Simulation summary

Calculations on Li5Tl2 (space group R-3m) (r2SCAN structure) with LAK + Boltzmann transport with a constant mean free path (remark: the same calculation in r2SCAN missed its lab check) yield a Hall carrier concentration nH at 295 K (from the magnitude of the mean RH) of 5.76 ×10²² cm⁻³ and a carrier Hall mobility normalised to a mean free path of 1 nm at 295 K of 0.865 cm²/Vs.